First-principles data

With r²SCAN, we obtain for tetragonal pentatungsten trisilicide (W5Si3) (I4/mcm) (structure type W5Si3, tensile axis ∥ [110], other σij = 0) (remark: past the first instability in r2SCAN) a true stress σ at a tensile strain of 12.5% of 27.8 GPa, a true stress σ at a tensile strain of 15% of 28.3 GPa, a true stress σ at a tensile strain of 17.5% of 28.1 GPa and a true stress σ at a tensile strain of 20% of 26.1 GPa. With ωB97M-V/SMD//B3LYP-D4, we obtain for the second transition state in the aqueous oxidation of the Si-P bond of SiH2(OH)-PH2 (a cluster model of phosphorus-doped silicon) by ClO⁻ (3 further explicit waters, etchant at 1 mol/L, multistep oxidation; at this point: P-O forms, Si-P breaks and O-Cl breaks) a Si–P(leaving group) Wiberg bond index of 0.76, an IAO partial charge of the central Si of 1.07 e and an IAO charge on the leaving P of -0.20 e. Calculations on the reaction SiH4(g) + H* → SiH3* + H2(g) (exchange with a surface group; the molecule's Si atom gives one of its own H atoms to the leaving group, and takes the surface's) at a surface Si atom on 4H-SiC (0001) surface with all dangling bonds capped by H (surface supercell of 0.98 nm²) with ωB97M-V//r²SCAN+rVV10 (remark: not checked against measurements; the path's product lies well above the lowest) yield a barrier for the back reaction of the adsorbed products of 0.54 eV. With optB88-vdW//rev-vdW-DF2, we obtain for NH3 adsorbed on Mo(321) precovered with 14.4 NH per nm² (1.11 nm² cell) (remark: the same calculation in rev-vdW-DF2 missed its lab check on clean surfaces; the search may have missed a lower arrangement of the layer) an energy of adsorption (negative = exothermic) of -0.73 eV and an adsorption energy difference from the bare surface (positive if weaker) of 0.46 eV. With r²SCAN ΔSCF on r²SCAN+rVV10 geometries, we obtain for a C atom (in C4H10Al; bonded to 2 H, C and Al; one of 2 alike) of the adsorbed product of the step O-H* + AlEt3 → O-AlEt2* + C2H6 on La2O3(0001) (hexagonal, hydroxylated, 10.0 OH/nm²) (coverage 0.83 × 10¹⁴ cm⁻²) (remark: not checked against measurements; one of several forms of this termination; the surface is metastable, as it has a lower form; the product may have lower forms; a little less sure, as it converged slowly) a C 1s binding energy minus that of C with bonds to 2 H, C and Al in triethylaluminium vapour of -1.96 eV and a carbon 1s core-level shift, final-state component, relative to C bonded to 2 H, C and Al in gaseous triethylaluminum (TEAl) of -0.93 eV. Calculations on vacancy-assisted palladium migration in cubic ScAl (Pm-3m) (substituting for Al, as a complex with a vacant Al site) with PBEsol on r²SCAN geometries (remark: not checked against measurements; the whole cell distorts, so it may depend on the cell's size; an upper bound; activation energies built on it missed their lab check) yield an activation energy for migration in three dimensions of 2.67 eV and an E_saddle,max (solute hops) − E_min (solute–vacancy pair) of 2.41 eV. With PBEsol ΔSCF on r²SCAN geometries, we obtain for an oxygen vacancy paired with magnesium on the aluminum site (V_O–Mg_Al) in rhombohedral lanthanum aluminium oxide (charge +1, atom: Al with 5 O at 1.77 to 1.87 Å, 2.1 Å from the defect) (remark: such values missed their lab check, which had only other elements) an Al 2p core-level shift relative to the perfect crystal of 0.24 eV. With HSE06, we obtain for silicon on the zirconium site paired with hafnium on the zirconium site (Si_Zr–Hf_Zr) in monoclinic zirconium(IV) oxide (P21/c) (charge -1, spin 1/2, about C1 symmetry, nucleus: O with 3 Zr at 2.08 to 2.18 Å, 2.69 Å from the atom with the most spin) a net p-electron spin within the atom's projector augmented-wave sphere of 0.015 electrons.